Formula  System  Method  Remark  Computed mean energy of the Sb p level in the gap above the valence band edge [eV]  Computed Sb-p impurity band bottom relative to E_V [eV]  Computed top of the Sb p level in the gap, above the valence band edge [eV]  in-gap Sb p-level filling [%]  Sb site projection of the Sb p impurity level in the gap [%]
bulk AlN (P63mc) in which antimony occupies 2.78% of the nitrogen positions (impurity density 1.3×10²¹ cm⁻³)  periodic dopants in charge state q = 0, undoped lattice parameters from r2SCAN, w/o SOC  r2SCAN  not checked against measurements  1.72  1.43  2.09  100  50
GaN (P63mc) with Sb on 1.39% of the N sites (6.1×10²⁰ cm⁻³)  periodic array of neutral dopants, at the undoped r2SCAN lattice, no spin-orbit coupling  r2SCAN  not checked against measurements  0.71  0.61  0.82  100  36